DFT results

With PBEsol, we obtain for a (311)-oriented surface of Ir₃Nb in Pm3̄m (5.9-Å-thick slab) a vacuum work function of 4.68 eV.